First-principles data

DFT (r2SCAN) gives TaScBC in Cmcm, No. 63 a shear modulus μ of 144 GPa and an elastic modulus (E) of 352 GPa.